With PBE, we obtain for ordered CdSe$_{0.8}$Te$_{0.2}$ [I$\bar{4}$m2, tetragonal] a conduction-band effective mass of 0.05 mₑ.